Q: What does r2SCAN meta-GGA give for Ba<sub>4</sub>ZrO<sub>6</sub> in #167?
A: The computed Kane energy E<sub>P</sub> of the lowest direct interband transition is 0.00 eV.

Q: What does derived from AMSET without the carriers' screening of phonons (r²SCAN's bands fitted to HSE06's, with spin-orbit coupling), and from the phonons' Boltzmann equation (r²SCAN) give for WFeGe in F-43m (temperature: 300)?
A: The ZT_max (p-type, T = 900 K, κ<sub>ph</sub> scaled from 300 K) is 0.93.

Q: What does HSE06 hybrid DFT give for zinc tin phosphide (ZnSnP<sub>2</sub>) in #33?
A: The volume per atom is 23 Å³/atom.

Task: estimate the r2SCAN meta-GGA result for Be5Al6O14 in P21.
Answer: volume per atom 8 Å³/atom